Calculated properties

Task: estimate the DFT (r2SCAN) result for Sc4RhPd2 [No. 65].
Answer: Im ε_inter at ħω = 3 eV 7.9 and Im ε_inter at ħω = 5 eV 11

Q: What does DFT (r2SCAN) give for Ni2N [No. 123]?
A: The per-atom electron population of the occupied Ni(3d) states is 8.6, the EF-referenced center of mass of the occupied Ni 3d partial DOS is -2.10 eV, the per-atom electron population of the occupied N(2p) states is 4.3 and the EF-referenced center of mass of the occupied N 2p partial DOS is -6.28 eV.

Task: estimate the DFT (r2SCAN) result for SrNiP [No. 194].
Answer: ΔEf -0.95 eV per atom

Task: estimate the DFT (r2SCAN) result for Sc3MoAl8 [R3m] (remark: metallic, and in good metals electrons carry most of the heat).
Answer: B/G ratio 1.23, longitudinal speed of sound 7.92 km s⁻¹, speed of sound (transverse waves) 4.94 km s⁻¹, mean sound velocity vm 5.45 km s⁻¹, Debye temperature TD 631 K and minimum lattice thermal conductivity 1.5 W/m·K

Q: What does DFT (r2SCAN) give for ZnSn2O5 [No. 63]?
A: The Bader partial charge averaged over Zn sites is 1.39 e, the Bader partial charge averaged over Sn sites is 2.58 e and the Bader partial charge averaged over O sites is -1.31 e.

Task: estimate the DFT (r2SCAN) result for Sr2ZnPtO6 [No. 14].
Answer: density 7.11 g/cm^3

Task: estimate the DFT (r2SCAN) result for Ti5Fe4Pt [No. 123].
Answer: average atomic basin volume of titanium from Bader analysis 10.1 Å^3, average atomic basin volume of iron from Bader analysis 16.9 Å^3 and average atomic basin volume of platinum from Bader analysis 21.5 Å^3

Q: What does DFT (r2SCAN) give for Pd3Au3Al [No. 65]?
A: The ΔEf is -0.32 eV per atom.

Task: estimate the DFT (r2SCAN) result for SmRu2B2 [Fddd].
Answer: reflectance at a wavelength of 450 nm 47 %, reflectance at a wavelength of 550 nm 53 %, reflectance at a wavelength of 633 nm 53 % and reflectance at a wavelength of 650 nm 52 %

Q: What does DFT (r2SCAN) give for TlCdO(AsO4) [No. 15]?
A: The per-atom electron population of the occupied As(4s) states is 0.5, the As 4s-band center vs. VBM (occupied states) is -8.36 eV, the per-atom electron population of the occupied As(4p) states is 1.2, the As 4p-band center vs. VBM (occupied states) is -4.57 eV, the per-atom electron population of the occupied O(2p) states is 5.0 and the O 2p-band center vs. VBM (occupied states) is -2.41 eV.

Q: What does r2SCAN+rVV10 give for In9SnTe6 [No. 87]?
A: The D(EF) is 0.28 per eV per atom.

Q: What does r2SCAN+U shifted to the HSE06 gap give for Li2PbUBr8 [No. 2]?
A: The photon energy hν at the 1 per micron onset of direct absorption is 3.19 eV, the computed absorption edge offset above Eg is 0.45 eV, the photon energy hν at the 10 per micron onset of direct absorption is 5.01 eV, the coefficient of direct absorption for 589 nm light is 0.00 per μm and the ideal solar cell efficiency η (thickness L = 0.5 μm, direct absorption) is 2.3 %.

Q: What does DFT (r2SCAN) give for CaPt2Ge3 [No. 12]?
A: The unscreened plasma frequency is 3.30 eV, the rms electron group velocity at EF is 4.87 ×10⁵ m/s, the resistivity–mean free path product (ρλ) is 24.2 ×10⁻¹⁶ Ω m², the ħω_p,min is 1.96 eV, the maximum Drude plasma frequency is 4.56 eV and the figure of merit ρλ along the optimal transport axis is 13.8 ×10⁻¹⁶ Ω m².

Task: estimate the DFT (r2SCAN) result for BaNi [No. 63].
Answer: magnitude of the Ni quadrupole coupling constant 5.89 MHz and highest Ni NQR frequency 3.15 MHz

Task: estimate the DFT (r2SCAN) result for YMg5Rh [No. 63].
Answer: average atomic basin volume of yttrium from Bader analysis 18.4 Å^3, average atomic basin volume of magnesium from Bader analysis 16.9 Å^3 and average atomic basin volume of rhodium from Bader analysis 49.5 Å^3

Task: estimate the r2SCAN+rVV10 shifted to the HSE06 gap result for RbRuH2Cl8 [No. 2].
Answer: computed absorption edge offset above Eg 0.03 eV, photon energy hν at the 10 per micron onset of direct absorption 2.08 eV and ideal solar cell efficiency η (thickness L = 0.5 μm, direct absorption) 23.0 %